DFT results

Formula; Symmetry; Case; Functional; Result
Ca3Ni2GeSi3O15; C2/c; -; r2SCAN; "density 4.12 g/cm³; energy above competing phases 65 meV/atom; cohesive energy 5.61 eV/atom"
Ca7Bi2S10; P1; neutral S vacancy, S-rich; r2SCAN; formation energy 2.7 eV
Si7C7H; P-3m1; -; r²SCAN+rVV10; "density 3.04 g/cm³; energy above competing phases 27 meV/atom; cohesive energy 6.29 eV/atom"
Rb2CeO3; C2/m; -; r2SCAN; bulk modulus 65 GPa
strontium calcium lead sulfide (Sr4Ca3PbS8); R-3m; -; r²SCAN+rVV10; "density 3.80 g/cm³; energy above competing phases 22 meV/atom; cohesive energy 4.87 eV/atom"
rubidium indium rhenium oxide (Rb2In3Re5O20); C2/c; -; r2SCAN; formation energy -1.8 eV per atom
cesium tantalum tin antimonide (CsTa3SnSb4); P6/mmm; -; r²SCAN+rVV10; volume 29 Å³ per atom
Mg2Ge3O8; P4332; -; r2SCAN; "shear modulus 63 GPa; Young's modulus 166 GPa"
Ba2CdTe3; Pnma; -; G0W0@r²SCAN (with r²SCAN's spin-orbit coupling added); "theoretical least direct gap by G0W0 with spin-orbit coupling 2.46 eV; theoretical excess of the least direct gap over the band gap by G0W0 with spin-orbit coupling 0.00 eV"
Li-Fe-Rh compound LiFe3Rh4; Im-3m; -; r2SCAN; "shear modulus 97 GPa; Young's modulus 249 GPa"
zirconium iridium oxide (Zr24IrO47); P1; -; PBEsol; "largest atomic moment 0.26 μB; magnetisation 0.00 T; lead of parallel spins over the best other order -11 meV per magnetic atom"
scandium tin oxide (Sc2SnO2); I4/mmm; -; r2SCAN; "shear modulus 33 GPa; Young's modulus 87 GPa"